DFT results

When anatase TiO2 with 1 Bi for Ti and 1 interstitial H in 16 formula units (lowest arrangement found, stress-free, space group Pm) is calculated with r2SCAN+rVV10 (remark: not checked against measurements), the mean bond length of Ti is 1.941 Å, the effective coordination number of Ti is 5.7, the mean bond length of Bi is 2.267 Å, the effective coordination number of Bi is 5.8, the mean bond length of H is 0.972 Å and the effective coordination number of H is 1.